[r2SCAN+rVV10//rev-vdW-DF2] AlI3/θ-CuAl2(001) (Al termination, I precoverage 6.8 nm⁻²), slab cell with a surface area of 1.46 nm² (remark: the same calculation in rev-vdW-DF2 missed its lab check on clean surfaces; the surface itself rearranges; an adsorbed state may be short-lived; it binds differently on the clean surface): change in adsorption energy from the clean surface (positive if weaker) = 1.58 eV
[ωB97M-V//ωB97X-D3(BJ)] gaseous YEt2(OH), name: diethyl(hydroxo)yttrium: Y 5s share of the extra electron's orbital in the rearranged anion = 40 %, Y 4d share of the extra electron's orbital in the rearranged anion = 18 %, share of the extra electron's orbital in the rearranged anion that lies outside the free atoms' occupied shells = 35 %, root-mean-square radius of the extra electron's orbital in the rearranged anion = 2.9 Å
[DFT-r2SCAN] amorphous InGaZnO_x (In/Ga/Zn molar ratio 2/3/1), Zn atom (bonded to 4 O; 2.35 Å from the defect) at interstitial H (charge +1; as a hydroxyl; nearest metals Zn at 2.3 Å, Ga at 2.6 Å, In at 2.6 Å, In at 2.7 Å and Ga at 2.9 Å) (remark: such values missed their lab check; a learned potential made the glass): quadrupole coupling C_Q of ⁶⁷Zn = 21.4 MHz, field-gradient asymmetry η = 0.84
[DFT-r2SCAN] S-for-Ni substitution at the Si-terminated NiSi2(111) ∥ N-terminated TiN(111) CSL interface, solute coverage 1 atom per 0.88 nm², 7:12 coincidence cell, 10.9° rotation, TiN strained -2.8% and -2.8% (remark: not checked against measurements; an idealized interface, with no sites tried inside the TiN): segregation energy from a substitutional site in bulk NiSi2 (negative if bound) (most stable site) = -3.48 eV
[DFT-r2SCAN] c-In2O3, (O(i)–Hf(In)) defect complex, minimum-energy configuration at every charge state (remark: not checked against measurements): relaxation volume (charge -1, Fermi level at the valence band top) = 6.0 Å³, relaxation volume (charge -1, Fermi level at the conduction band bottom) = 0.6 Å³, slope of the formation energy with tensile biaxial strain in the (001) plane (charge -1, Fermi level at the valence band top, minimum over orientations) = -70 meV/%, slope of the formation energy with tensile biaxial strain in the (001) plane (charge -1, Fermi level at the valence band top, maximum over orientations) = -58 meV/%, slope of the formation energy with tensile strain under uniaxial stress along [110] (charge -1, Fermi level at the valence band top, minimum over orientations) = -47 meV/%, slope of the formation energy with tensile strain under uniaxial stress along [110] (charge -1, Fermi level at the valence band top, maximum over orientations) = 6 meV/%
[ωB97M-V/SMD//B3LYP-D4] second intermediate of Si-Si bond cleavage by OH⁻ in water, computed on the Si(SiH3)2(OH)-SiH3 cluster model of silicon, 6 further explicit waters, etchant at 1 mol/L, associative path; at this point: with the bond broken and a new group on the center: intrinsic atomic orbital charge on the central Si = 1.03 e, intrinsic atomic orbital charge on the leaving Si = -0.24 e
[r2SCAN+rVV10] dimerized silicon (100)-(2×1) with one Si–H bond per dimer atom, reaction Si-H* + La(iPrCp)3 → Si-La(iPrCp)2* + iPrCpH (ligand exchange on a hydrogen-ended surface), A_cell = 1.18 nm²: zero-point correction to the adsorption energy before reaction = 0.00 eV, zero-point correction to the reaction energy (from the separated reactants to the separated products) = 0.07 eV
[r2SCAN ΔSCF on HSE06 geometries] a-Hf0.5Zr0.5O2 on a-SiO2, O atom (bonded to 1 Si at 1.61 Å and 1 Zr at 1.94 Å with an angle of 136°; 2.8 Å from the defect's centre; 0.4 Å into the amorphous SiO2 from the interface) at an O vacancy (charge 0; 0.3 Å into the amorphous Hf0.5Zr0.5O2 from the interface) in a stack (remark: atoms' shifts narrowly missed their lab check; one small model of the interface; includes this model's interface dipole): core-level O 1s binding-energy shift (relative to the mean line inside the amorphous Hf0.5Zr0.5O2 without the defect) = 0.18 eV
[r2SCAN+rVV10] amorphous InGaZnO4 with a surface OH density of 6.9 nm⁻², band of the O-H stretch of OH bonded to Ga and In (one mode per cell) at the reacting site after the step O-HfCl3* + H2O → O-HfCl2(OH)* + HCl (earlier: HfCl4 binds at O-H and loses Cl as HCl), 1.2 nm² per periodic cell (remark: not checked against measurements; one small patch, and a learned potential made the glass; other bonds also changed, which the equation doesn't show; the product may have lower forms): infrared intensity (per cell, field normal to the surface) = 20 km/mol
[rev-vdW-DF2] surface reaction Si3H8(ads) → SiH3SiH2SiH2(ads) + H(ads) on Co/Si-terminated CoSi(100) with 13.7 Si adatoms per nm², slab cell with a surface area of 1.17 nm² (remark: not checked against measurements): reaction energy (each species adsorbed separately) = -1.04 eV
[HSE06-D3(BJ)//r2SCAN+rVV10] clean GaAs(110), reaction Ga(CH3)3(g) → Ga(CH3)2* + CH3* (dissociative adsorption; Ga(CH3)2 goes to the As atom and CH3 to the In atom) at two bonded surface atoms (bare In and bare As), 1.35 nm² cell (remark: not checked against measurements): reaction energy (from the separated reactants to the product) = -1.38 eV
[DD-RSH-CAM] wurtzite CdS (P6_3mc, No. 186), substitutional vanadium on the Cd site (remark: this method missed its lab check): highest stable charge = 1 e, lowest stable charge = 0.00 e
[r2SCAN+rVV10 on rescaled rev-vdW-DF2 geometries] Pd substituting for one Si atom at a depth of 2.1 Å in Sc-terminated ScSi(010), c < a < b setting (remark: the same calculation in rev-vdW-DF2 missed its lab check on pure metals; reference state: run without spin, though it may be magnetic): segregation energy (from the like site 5.4 Å deep, negative if this site is favored) = -0.17 eV
[r2SCAN ΔSCF on r2SCAN+rVV10 geometries] bare GaN(10-10) surface, surface N atom (bonded to 3 Ga, and to C of the adsorbate; 0.3 Å below the adsorbate-free surface's top heavy atom) beside intact adsorbed CO2, areal coverage of 1.01 per square nanometer (remark: its lab check passed, but had no case like this): core-level N 1s binding energy (from the vacuum level of the adsorbate-free surface, calibrated to one measured line) = 402.70 eV, core-level N 1s binding-energy shift (relative to the substrate's own line) = 0.91 eV, initial-state part of the N 1s shift (relative to the substrate's own line) = 0.17 eV, final-state (screening) part of the N 1s shift (relative to the substrate's own line) = 0.74 eV
[r2SCAN on HSE06 geometries] ZrHfO4 (Pc, No. 7), (Y(Hf)–W(Hf)) defect complex, polar orthorhombic phase, Hf and Zr in alternate (001) planes, charge 0, spin 1/2, about C1 symmetry, nucleus: W with 7 O at 1.89 to 2.25 Å, part of the defect and with the most spin (remark: transition-metal guests' couplings missed their lab check; the orbital term is left out, and may be large; the isotropic part lacks core polarization; in a test radical the isotropic part was over 25% off the all-electron value): axial ¹⁸³W hyperfine coupling b (A∥ = a + 2b) = -29.1 MHz
[DFT-HSE06] monoclinic HfO2 (P21/c), N on O's site next to N on O's site, on the O site with 3 Hf neighbours at a mean 2.08 Å and the O site with 3 Hf neighbours at a mean 2.08 Å, net spin 1 μB at charge +1 and 0 μB at charge 0 (remark: it has rearranged away from the named sites; one charge is never the lowest (negative U); such barriers missed their lab check, and real ones can be far lower): classical capture barrier from the configuration-coordinate curves (electron capture at charge +1) = 1.17 eV, Marcus capture barrier (electron capture at charge +1) = 0.34 eV
[transition-state theory on ωB97M-V//r2SCAN+rVV10] MgF2 (110) surface, ligand transfer F* + AlCl(CH3)2 → CH3* + AlFCl(CH3), which hands CH3 to a top Mg atom (originally bonded to 5 F), 1.58 nm² slab cell (remark: r2SCAN+rVV10 missed its lab check on barriers; a higher saddle may lie on the way; a lower path may exist; the barrier may be largely the molecule's release from another site; the products lie above the transition state; the saddle may be that of another motion): log10 of the rate constant of crossing the barrier in s⁻¹ (from the adsorbed state, 150 °C) = -5.8, log10 of the rate constant of crossing the barrier in s⁻¹ (from the adsorbed state, 250 °C) = -2.3, log10 of the rate constant of crossing the barrier in s⁻¹ (from the adsorbed state, 350 °C) = 0.0
[DLPNO-CCSD(T)/CBS//B3LYP-D4 plus ωB97M-V/SMD solvation] the aqueous cleavage of the Si-Si bond of Si(SiH3)(OH)2-SiH3 (a cluster model of silicon) by HF, 1 further explicit water, etchant at 1 mol/L, associative path (remark: this method missed its lab check; the change with temperature is unreliable): log10 of the Eyring rate per bond in s⁻¹ (80 °C, 1 mol/L of etchant) = -3.3
[r2SCAN+rVV10] Ni_2 cluster on a 1T-PtSe2 monolayer, unreacted with the surface (remark: this method missed its lab check; rests on an intact structure that is metastable against reacting with the surface): energy of the heaped or upright form less the flat-lying form = 0.83 eV
[RPBE] Al3Ta (I4/mmm, No. 139), D0₂₂ structure, compressive loading in the [001] direction, remaining stresses relaxed: true compressive stress (at 12% compressive strain) = 30.7 GPa, true compressive stress (at 14% compressive strain) = 31.6 GPa, true compressive stress (at 15% compressive strain) = 30.8 GPa, true compressive stress (at 16% compressive strain) = 29.6 GPa
[DFT-PBEsol] Q³ α-cristobalite SiO2(101) surface (4.9 SiOH nm⁻²), band of the O-H stretch of OH bonded to Hf (one mode per cell) at the reacting site after the step O-HfI3* + H2O → O-HfI2(OH)* + HI (earlier: HfI4 binds at O-H and loses I as HI), 1.6 nm² per periodic cell (remark: not checked against measurements; the product may have lower forms): infrared intensity (per cell, field normal to the surface) = 14 km/mol
[r2SCAN+rVV10] GeSe (amorphous), reaction Ge-Ge + NH3 → Ge-NH2 + H-Ge of one molecule with one Ge-Ge bond, representative 2.6 Å Ge–Ge bond, attacked Ge with 3 Se + 1 Ge neighbours, leaving Ge with 2 Se + 1 Ge at 94° and 103° to the bond (remark: barely checked against measurements; a learned potential made the glass; probably about 0.2 eV too low, to judge by coupled cluster on molecules; the attacked bond doesn't fully break): transition-state energy (relative to the free gas and the empty glass) = 2.27 eV
[optB88-vdW//rev-vdW-DF2] the reaction PCH3* → CH3* + P* on Cu(111) (remark: the same calculation in rev-vdW-DF2 missed its lab check): activation barrier from the adsorbed reactant = 1.24 eV
[ωB97X-D3(BJ)] entrance-channel complex of the gas-phase NiCl2 + CH3SH → Ni(CH3S)Cl + HCl protolysis, multiplicity = 3: entropy at 298 K and 1 bar relative to the separated reactants = -128.1 J/(mol K), total Hirshfeld charge on the first reactant's atoms = -0.31 e, net spin population on the first reactant's atoms = 1.89